{"compound": "V2O(PO4)2F2", "space_group": "I4mm", "method": "r²SCAN+U, harmonic", "minimum Γ-point optical phonon frequency using r2SCAN with a Hubbard U correction (imaginary modes negative) [cm-1]": 35, "ω_max(Γ) (r2SCAN+U, no LO-TO splitting) [cm-1]": 1146, "minimum phonon frequency over cell-doubling q-points calculated with r2SCAN+U (negative values indicate imaginary modes) [cm-1]": 34, "imaginary soft-mode frequency from r2SCAN with a Hubbard U correction (most negative value, 0 if none) [cm-1]": 0, "maximum phonon frequency (r2SCAN+U) [cm-1]": 1193, "average phonon frequency (r2SCAN+U) [cm-1]": 477}
{"compound": "melilite Sr₂CoSi₂O₇", "method": "harmonic phonons (r²SCAN+U, with PBEsol+U's Born charges)", "minimum Γ-point optical phonon frequency using r2SCAN with a Hubbard U correction (imaginary modes negative) [cm-1]": 72, "ω_max(Γ) (r2SCAN+U, no LO-TO splitting) [cm-1]": 1010, "minimum phonon frequency over cell-doubling q-points calculated with r2SCAN+U (negative values indicate imaginary modes) [cm-1]": 58, "imaginary soft-mode frequency from r2SCAN with a Hubbard U correction (most negative value, 0 if none) [cm-1]": 0, "maximum phonon frequency (r2SCAN+U) [cm-1]": 1064, "average phonon frequency (r2SCAN+U) [cm-1]": 415}
{"compound": "Cs2NaCeF6", "space_group": "Fm-3m", "method": "harmonic phonons (r²SCAN+U, with PBEsol+U's Born charges)", "minimum Γ-point optical phonon frequency using r2SCAN with a Hubbard U correction (imaginary modes negative) [cm-1]": 51, "ω_max(Γ) (r2SCAN+U, no LO-TO splitting) [cm-1]": 458, "minimum phonon frequency over cell-doubling q-points calculated with r2SCAN+U (negative values indicate imaginary modes) [cm-1]": 43, "imaginary soft-mode frequency from r2SCAN with a Hubbard U correction (most negative value, 0 if none) [cm-1]": 0, "maximum phonon frequency (r2SCAN+U) [cm-1]": 458, "average phonon frequency (r2SCAN+U) [cm-1]": 165}
{"compound": "rhombohedral CoMnF₆", "space_group": "R-3, #148", "method": "harmonic phonons (r²SCAN+U, with PBE+U's Born charges)", "minimum Γ-point optical phonon frequency using r2SCAN with a Hubbard U correction (imaginary modes negative) [cm-1]": 134, "ω_max(Γ) (r2SCAN+U, no LO-TO splitting) [cm-1]": 595, "minimum phonon frequency over cell-doubling q-points calculated with r2SCAN+U (negative values indicate imaginary modes) [cm-1]": 76, "imaginary soft-mode frequency from r2SCAN with a Hubbard U correction (most negative value, 0 if none) [cm-1]": 0, "maximum phonon frequency (r2SCAN+U) [cm-1]": 697, "average phonon frequency (r2SCAN+U) [cm-1]": 317}
{"compound": "monoclinic Al₂VO₄(PO₄)", "space_group": "C2, #5", "method": "r²SCAN+U, harmonic", "minimum Γ-point optical phonon frequency using r2SCAN with a Hubbard U correction (imaginary modes negative) [cm-1]": 39, "ω_max(Γ) (r2SCAN+U, no LO-TO splitting) [cm-1]": 1194, "minimum phonon frequency over cell-doubling q-points calculated with r2SCAN+U (negative values indicate imaginary modes) [cm-1]": 21, "imaginary soft-mode frequency from r2SCAN with a Hubbard U correction (most negative value, 0 if none) [cm-1]": 0, "maximum phonon frequency (r2SCAN+U) [cm-1]": 1217, "average phonon frequency (r2SCAN+U) [cm-1]": 501}
{"compound": "cubic CsRbNi₂F₆", "space_group": "Fm-3m, #225", "system": "element: Ni", "method": "harmonic phonons (r²SCAN+U, with PBE+U's Born charges)", "minimum Γ-point optical phonon frequency using r2SCAN with a Hubbard U correction (imaginary modes negative) [cm-1]": 100, "ω_max(Γ) (r2SCAN+U, no LO-TO splitting) [cm-1]": 459, "minimum phonon frequency over cell-doubling q-points calculated with r2SCAN+U (negative values indicate imaginary modes) [cm-1]": 79, "imaginary soft-mode frequency from r2SCAN with a Hubbard U correction (most negative value, 0 if none) [cm-1]": 0, "maximum phonon frequency (r2SCAN+U) [cm-1]": 459, "average phonon frequency (r2SCAN+U) [cm-1]": 219}
{"compound": "tetragonal Mn₂O(SO₄)", "space_group": "I4₁/amd, #141", "method": "harmonic phonons (r²SCAN+U, with PBEsol+U's Born charges)", "minimum Γ-point optical phonon frequency using r2SCAN with a Hubbard U correction (imaginary modes negative) [cm-1]": 68, "ω_max(Γ) (r2SCAN+U, no LO-TO splitting) [cm-1]": 1120, "minimum phonon frequency over cell-doubling q-points calculated with r2SCAN+U (negative values indicate imaginary modes) [cm-1]": 54, "imaginary soft-mode frequency from r2SCAN with a Hubbard U correction (most negative value, 0 if none) [cm-1]": 0, "maximum phonon frequency (r2SCAN+U) [cm-1]": 1200, "average phonon frequency (r2SCAN+U) [cm-1]": 424}
{"compound": "RbTiF5", "space_group": "P63/m", "system": "element: Ti", "method": "r²SCAN+U, harmonic", "minimum Γ-point optical phonon frequency using r2SCAN with a Hubbard U correction (imaginary modes negative) [cm-1]": 47, "ω_max(Γ) (r2SCAN+U, no LO-TO splitting) [cm-1]": 686, "minimum phonon frequency over cell-doubling q-points calculated with r2SCAN+U (negative values indicate imaginary modes) [cm-1]": 28, "imaginary soft-mode frequency from r2SCAN with a Hubbard U correction (most negative value, 0 if none) [cm-1]": 0, "maximum phonon frequency (r2SCAN+U) [cm-1]": 744, "average phonon frequency (r2SCAN+U) [cm-1]": 262}
{"compound": "hexagonal SrNiO3", "space_group": "P63/mmc", "method": "r²SCAN+U, harmonic", "minimum Γ-point optical phonon frequency using r2SCAN with a Hubbard U correction (imaginary modes negative) [cm-1]": -46, "ω_max(Γ) (r2SCAN+U, no LO-TO splitting) [cm-1]": 679, "minimum phonon frequency over cell-doubling q-points calculated with r2SCAN+U (negative values indicate imaginary modes) [cm-1]": -68, "imaginary soft-mode frequency from r2SCAN with a Hubbard U correction (most negative value, 0 if none) [cm-1]": -68, "maximum phonon frequency (r2SCAN+U) [cm-1]": 690}
{"compound": "AgUF6", "space_group": "P42/m", "method": "harmonic phonons (r²SCAN+U, with PBEsol+U's Born charges)", "minimum Γ-point optical phonon frequency using r2SCAN with a Hubbard U correction (imaginary modes negative) [cm-1]": 52, "ω_max(Γ) (r2SCAN+U, no LO-TO splitting) [cm-1]": 562, "minimum phonon frequency over cell-doubling q-points calculated with r2SCAN+U (negative values indicate imaginary modes) [cm-1]": 16, "imaginary soft-mode frequency from r2SCAN with a Hubbard U correction (most negative value, 0 if none) [cm-1]": 0, "maximum phonon frequency (r2SCAN+U) [cm-1]": 562, "average phonon frequency (r2SCAN+U) [cm-1]": 226}
{"compound": "cubic Mn₃ScAl₄O₁₂", "space_group": "Im-3, #204", "system": "element: Sc", "method": "harmonic phonons (r²SCAN+U, with PBEsol+U's Born charges)", "minimum Γ-point optical phonon frequency using r2SCAN with a Hubbard U correction (imaginary modes negative) [cm-1]": -130, "ω_max(Γ) (r2SCAN+U, no LO-TO splitting) [cm-1]": 717, "minimum phonon frequency over cell-doubling q-points calculated with r2SCAN+U (negative values indicate imaginary modes) [cm-1]": -112, "imaginary soft-mode frequency from r2SCAN with a Hubbard U correction (most negative value, 0 if none) [cm-1]": -130, "maximum phonon frequency (r2SCAN+U) [cm-1]": 771}
{"compound": "hollandite NaMn₄O₈", "method": "r²SCAN+U, harmonic", "minimum Γ-point optical phonon frequency using r2SCAN with a Hubbard U correction (imaginary modes negative) [cm-1]": -75, "ω_max(Γ) (r2SCAN+U, no LO-TO splitting) [cm-1]": 627, "minimum phonon frequency over cell-doubling q-points calculated with r2SCAN+U (negative values indicate imaginary modes) [cm-1]": -21, "imaginary soft-mode frequency from r2SCAN with a Hubbard U correction (most negative value, 0 if none) [cm-1]": -130, "maximum phonon frequency (r2SCAN+U) [cm-1]": 635}
{"compound": "KMnO2", "space_group": "Pmma", "method": "harmonic phonons (r²SCAN+U+rVV10, with PBEsol+U's Born charges)", "minimum Γ-point optical phonon frequency using r2SCAN with a Hubbard U correction (imaginary modes negative) [cm-1]": -63, "ω_max(Γ) (r2SCAN+U, no LO-TO splitting) [cm-1]": 620, "minimum phonon frequency over cell-doubling q-points calculated with r2SCAN+U (negative values indicate imaginary modes) [cm-1]": -49, "imaginary soft-mode frequency from r2SCAN with a Hubbard U correction (most negative value, 0 if none) [cm-1]": -63, "maximum phonon frequency (r2SCAN+U) [cm-1]": 677}
{"compound": "Mn2Ge3O8", "space_group": "R-3m", "method": "harmonic phonons (r²SCAN+U+rVV10, with PBEsol+U's Born charges)", "minimum Γ-point optical phonon frequency using r2SCAN with a Hubbard U correction (imaginary modes negative) [cm-1]": 148, "ω_max(Γ) (r2SCAN+U, no LO-TO splitting) [cm-1]": 715, "minimum phonon frequency over cell-doubling q-points calculated with r2SCAN+U (negative values indicate imaginary modes) [cm-1]": 61, "imaginary soft-mode frequency from r2SCAN with a Hubbard U correction (most negative value, 0 if none) [cm-1]": 0, "maximum phonon frequency (r2SCAN+U) [cm-1]": 755, "average phonon frequency (r2SCAN+U) [cm-1]": 401}
{"compound": "orthorhombic InVF₆", "space_group": "Imma, #74", "method": "harmonic phonons (r²SCAN+U, with PBE+U's Born charges)", "minimum Γ-point optical phonon frequency using r2SCAN with a Hubbard U correction (imaginary modes negative) [cm-1]": 78, "ω_max(Γ) (r2SCAN+U, no LO-TO splitting) [cm-1]": 610, "minimum phonon frequency over cell-doubling q-points calculated with r2SCAN+U (negative values indicate imaginary modes) [cm-1]": 28, "imaginary soft-mode frequency from r2SCAN with a Hubbard U correction (most negative value, 0 if none) [cm-1]": 0, "maximum phonon frequency (r2SCAN+U) [cm-1]": 639, "average phonon frequency (r2SCAN+U) [cm-1]": 281}
{"compound": "tetragonal MoO", "space_group": "P4₂/mmc, #131", "method": "harmonic phonons (r²SCAN+U, with PBE+U's Born charges)", "minimum Γ-point optical phonon frequency using r2SCAN with a Hubbard U correction (imaginary modes negative) [cm-1]": 110, "ω_max(Γ) (r2SCAN+U, no LO-TO splitting) [cm-1]": 624, "minimum phonon frequency over cell-doubling q-points calculated with r2SCAN+U (negative values indicate imaginary modes) [cm-1]": 44, "imaginary soft-mode frequency from r2SCAN with a Hubbard U correction (most negative value, 0 if none) [cm-1]": 0, "maximum phonon frequency (r2SCAN+U) [cm-1]": 649, "average phonon frequency (r2SCAN+U) [cm-1]": 304}